Calculated properties

| Crystal | System | Functional | Remark | Isotropic ¹⁷⁷Hf hyperfine coupling a [MHz] | Axial ¹⁷⁷Hf hyperfine coupling b (A∥ = a + 2b) [MHz] |
|---|---|---|---|---|---|
| baddeleyite-type HfO2 | La_Hf-Cu_i, charge -1, spin 1/2, about C1 symmetry, nucleus: Hf with 7 O at 2.08 to 2.25 Å and 1 Cu at 2.59 Å, 2.59 Å from the atom with the most spin | PBEsol on HSE06 geometries | hardly checked against measurements for such a metal; this charge is never the stable one; the orbital term is left out, and may be large; the isotropic part lacks core polarization | 16.3 | 6.16 |